Computed values

Task: estimate the DFT (PBEsol) result for a thin (110)-oriented layer of CuGeP₂ (roughly 8 angstroms thick, using the ordered phase's crystallographic axes).
Answer: lattice constant a 6.445 Å, lattice constant b 6.445 Å, mean distance to the nearest neighbour 2.235 Å and height between the outermost atoms 6.063 Å

Q: What does DFT (r2SCAN) give for Cd substituting for Sc in Sc2SbBi (P63/mmc) (1 in 16)?
A: The lattice constant a is 4.224 Å, the lattice constant c is 13.82 Å, the mean distance from the doped site to its 6 nearest neighbours is 3.050 Å and the change in volume per atom is 0.620 %.

Q: What does DFT (r2SCAN) give for a Mn_{Cu} center (site 6 of 7) in trigonal Ni₅Cu₇ (P3m1) (14.3% Mn-doped)?
A: The lattice constant a is 2.511 Å, the lattice constant c is 24.70 Å, the mean distance from the doped site to its 12 nearest neighbours is 2.561 Å and the change in volume per atom is 1.925 %.

Q: What does DFT (r2SCAN) give for orthorhombic Cu₃InO₆ (Cmmm)?
A: The lattice constant a is 6.862 Å, the lattice constant b is 9.666 Å and the lattice constant c is 3.137 Å.

Q: What does DFT (r2SCAN) give for a Pb_{In} center (site 3 of 3) in tetragonal YIn₆GaN₈ (P4̄2m) (1 out of 12)?
A: The lattice constant a is 4.988 Å, the lattice constant c is 9.982 Å, the mean distance from the doped site to its 4 nearest neighbours is 2.272 Å and the change in volume per atom is 1.404 %.

Task: estimate the DFT (r2SCAN) result for Cr substituting for Ga in zinc-blende GaN (F-43m) (1 in 27).
Answer: lattice constant a 4.501 Å, mean distance from the doped site to its 4 nearest neighbours 1.954 Å and change in volume per atom 0.200 %

Q: What does DFT (r2SCAN) give for a Pb_{Sn} center (site 3 of 6) in rhombohedral Sn₆SiGe₇ (R3m) (5.56% Pb-doped)?
A: The lattice constant a is 4.283 Å, the lattice constant c is 73.80 Å, the mean distance from the doped site to its 4 nearest neighbours is 2.745 Å and the change in volume per atom is 0.505 %.

Task: estimate the DFT (r2SCAN) result for a Zn_{Al} center (4-fold site) in tetragonal La₂Pt₄Al₃Sn (P4̄m2) (16.7% Zn-doped).
Answer: lattice constant a 4.409 Å, lattice constant c 10.40 Å, mean distance from the doped site to its 4 nearest neighbours 2.713 Å and change in volume per atom -0.088 %